Q: What does PBEsol give for FeNiB in Ima2?
A: The cell length a is 4.188 Å, the lattice constant b is 4.986 Å and the lattice parameter c is 4.955 Å.

Task: estimate the PBEsol result for a Sn_Al center (next to 6 Al and 6 Ti) in TiNbAlC in P6̄m2 (25% Sn).
Answer: cell length a 3.076 Å, lattice parameter c 13.80 Å, ⟨d⟩ from the doped site to its 12 NNs 2.994 Å and ΔV/V (per-atom volumes) 1.649 %

Q: What does PBE give for a Zr_Fe center in a sheet of FeCl₃ (1 in 8)?
A: The cell length a is 6.241 Å, the thickness excluding van der Waals radii is 2.857 Å, the ⟨d⟩ from the doped site to its 6 NNs is 2.483 Å and the relative variation of the area per atom is 1.526 %.

Q: What does PBE give for a Sb_Se center in SnGe₂SeTe₂ in P3m1 (1 in 4)?
A: The cell length a is 4.212 Å, the lattice parameter c is 11.14 Å, the ⟨d⟩ from the doped site to its 6 NNs is 3.017 Å and the ΔV/V (per-atom volumes) is 0.339 %.